crystal, case, method, remark, ¹¹⁵In quadrupolar coupling constant C_Q [MHz], η (EFG)
underdense amorphous InGaZnO4 of density 5.24 g/cm³, "In atom (bonded to 6 O; 3.95 Å from the defect) at interstitial H (charge -1; as H on metal; nearest metals Ga at 1.6 Å, Zn at 1.7 Å, In at 3.3 Å, Ga at 3.4 Å and In at 3.4 Å)", r2SCAN meta-GGA, "such values missed their lab check, which had only other elements; a learned potential made the glass; usually not the lowest form at this charge", -325, 0.76